DFT results

With DFT-r2SCAN, we obtain for MoZnB (Cmcm) a formation enthalpy of -0.25 eV per atom.

With r2SCAN+U, we obtain for NiMn2O6 (Pnnm) a formation enthalpy of -1.44 eV per atom.

Calculations on Y3PdGe2 (Pnma) with DFT-r2SCAN yield a formation enthalpy of -0.99 eV per atom.

Calculations on CdHfO3 (R-3) with DFT-PBE yield a formation enthalpy of -2.47 eV per atom.

With DFT-r2SCAN, we obtain for CeMgF6 (R-3) a formation enthalpy of -3.89 eV per atom.

Calculations on Cd2FeO4 (C2/c) with r2SCAN+U yield a formation enthalpy of -1.28 eV per atom.

Calculations on RbMnFeCl6 (F-43m) with r2SCAN+U+rVV10 yield a formation enthalpy of -1.47 eV per atom.

Calculations on ZrIr (Cmcm) (nonmagnetic calculation) with DFT-r2SCAN yield a formation enthalpy of -0.94 eV per atom.

Calculations on KBaW2O6 (P4/mmm) with DFT-r2SCAN yield a formation enthalpy of -2.47 eV per atom.

With r2SCAN+rVV10, we obtain for CsNaSe (P63/mmc) a formation enthalpy of -1.26 eV per atom.

With r2SCANh, we obtain for BeGa2S4 (Pnma) a formation enthalpy of -0.91 eV per atom.

With DFT-r2SCAN, we obtain for CoBe4Ga (F-43m) a formation enthalpy of -0.19 eV per atom.